Al2BAs3 (space group #44), (010)-oriented surface, 5.7 Å film; r²SCAN; theoretical bandgap energy 0.27 eV
barium calcium cadmium antimonide (BaCaCdSb2) (space group #36), (100)-oriented surface, 7.1 Å film; HSE06; theoretical bandgap energy 0.81 eV
Al2GeO5 (space group Cmcm), (001) surface, 14.2 Å film; sX-LDA; theoretical bandgap energy 5.22 eV
Ta5W3 (space group Im-3m); rev-vdW-DF2; theoretical bandgap energy 0.00 eV